First-principles data

* La2Ir in Fm-3m, No. 225: r²SCAN magnetic moment per atom 0.0 μ_B/atom
* CuAsO2 in Pbcm, No. 57: r2SCAN+rVV10 magnetic moment per atom 0.0 μ_B/atom
* Cs2Ir3Sb3 in P63/mcm: r2SCAN+rVV10 magnetic moment per atom 0.0 μ_B/atom
* Ag3BiCl6 in R-3, No. 148: HSE magnetic moment per atom 0.0 μ_B/atom
* CaGeO3 garnet: HSE magnetic moment per atom 0.0 μ_B/atom
* Sc2Hf3CN4 in I4/mmm, No. 139: r²SCAN magnetic moment per atom 0.0 μ_B/atom
* ordered Ta0.8Nb0.2C in P63/mmc, No. 194: r²SCAN magnetic moment per atom 0.0 μ_B/atom
* CaMnF4 in P4/mmm: r2SCAN+U magnetic moment per atom 0.0 μ_B/atom
* Ag2CdSiSe3S in Cm, No. 8: r2SCAN+rVV10 magnetic moment per atom 0.0 μ_B/atom
* Na4Mg4RhBi3 in C2/m: r²SCAN magnetic moment per atom 0.0 μ_B/atom
* YZrNi2 in Amm2, No. 38: GGA-PBEsol magnetic moment per atom 0.0 μ_B/atom
* La2BiO2 in Cmme, No. 67: r²SCAN magnetic moment per atom 0.0 μ_B/atom